Compound  Space group  System  Theory  Remark  Result
zinc blende InP  F-43m  Gd substitutional on In, charge q = 0, n_def = 1×10²⁰ cm⁻³  r2SCAN + T-matrix and Boltzmann transport  this method missed its lab check  κ_lat(200 K) 33.8 W/(m·K); κ_lat(400 K) 18.8 W/(m·K); κ_lat(600 K) 13.0 W/(m·K)
diamond cubic Si  Fd-3m  Sn on Si's site next to interstitial Fe, charge +1, spin 3/2, about C2v symmetry, nucleus: Si with 4 Si at 2.35 to 2.36 Å, 4.55 Å from the atom with the most spin, mean of 2 alike  PBEsol on HSE06 geometries  -  atomic spin population (Voronoi partitioning) 0.006 electrons
the reaction CN* → C* + N* on Al-terminated RuAl(100)  -  -  harmonic transition-state theory on RPBE//rev-vdW-DF2  -  log10(k1/s⁻¹), forward step, T = 200 °C -15.8; log10(k1/s⁻¹), forward step, T = 300 °C -11.1; log10(k1/s⁻¹), forward step, T = 400 °C -7.8; log10 of the reverse rate constant in s⁻¹ at 300 °C, per site at unit coverages -1.0
HfZrO4  Pc  W on Hf's site, net spin 2 μB at charge 0 and 3 μB at charge -1  r2SCAN meta-GGA  such energies were too low in their lab check  vertical electron photoionization energy of the defect in charge state -1 1.77 eV
In-Ga-O in the amorphous phase (In:Ga at. ratio 1:1)  -  O atom (of a hydroxyl; neighbours In at 2.13 Å (which has 6 O), In at 2.16 Å (5 O), Ga at 2.28 Å (6 O); H at 0.985 Å; 0.99 Å from the defect) at interstitial H (charge +1; as a hydroxyl; nearest metals In at 2.6 Å, Ga at 2.8 Å, In at 2.8 Å, Ga at 3.0 Å and Ga at 3.0 Å)  r2SCAN meta-GGA  such values missed their lab check; a learned potential made the glass  ¹⁷O quadrupole coupling constant (C_Q) -5.57 MHz; η (EFG) 0.12
β-Si3N4(0001) with 6.0 OH and 6.0 NH per nm²  -  etch step (*N)2(*NH)SiF + HF(g) + H2O(g) → (*N)2SiF2···*NH2 + H2O(g) (HF adding across the Si-N back bond (to *NH), with H2O as the proton's relay), 1.50 nm² cell  transition-state theory on r2SCAN+rVV10  this method missed its lab check on barriers; a higher saddle may lie on the way; a lower path may exist; the surface is metastable, as it has a lower form  decadic logarithm of the barrier-crossing rate constant in s⁻¹ from the adsorbed state at 25 °C -14.8; decadic logarithm of the barrier-crossing rate constant in s⁻¹ from the adsorbed state at 250 °C -3.9; decadic logarithm of the barrier-crossing rate constant in s⁻¹ from the adsorbed state at 600 °C 1.8
gas-phase dissociation InMe2(SMe) → InMe2 + SMe  -  -  ωB97M-V//ωB97X-D3(BJ)  not checked against measurements  bond dissociation energy at 0 K 3.14 eV
Mo  Im-3m  free-standing 1.1 nm thick (100) film, 7 atomic layers  PBEsol on rescaled r2SCAN geometries  functionals differ widely on its moments  density of states at the Fermi level 1.09 states/(eV atom)